r2SCAN meta-GGA predicts that a sheet of FeOCl (space group Pmmn) (3 layers) (remark: not the ground state) has a largest atomic spin magnetic moment of 3.816 μ_B.